First-principles data

| Formula | Space group | Theory | Frequency of the strongest IR mode [cm^-1] | Intensity of the strongest IR band [km/mol] | Summed IR intensity ΣI_IR [km/mol] | Highest polar LO phonon frequency [cm^-1] |
|---|---|---|---|---|---|---|
| F6PtRh | P-1 | r2SCAN and HSE06 | 513 | 751 | 2112 | 622 |
| YAgOS | Pcca | DFT-r2SCAN | 374 | 674 | 2728 | 585 |
| CsK2O8P2Yb | P-3m1 | r2SCAN and HSE06 | 971 | 5561 | 9635 | 1165 |
| N4SrWZn2 | I-42m | DFT-r2SCAN | 729 | 4086 | 9357 | 838 |
| F4SnZn | P-1 | DFT-r2SCAN | 391 | 270 | 1888 | 503 |
| Li2NbO6Ta | R3 | DFT-r2SCAN | 580 | 4088 | 15047 | 902 |
| C6Cd2N6Os | P-31m | DFT-r2SCAN | 2037 | 6466 | 13044 | 2111 |
| BeSe2Zn | Cm | DFT-r2SCAN | 427 | 333 | 1403 | 532 |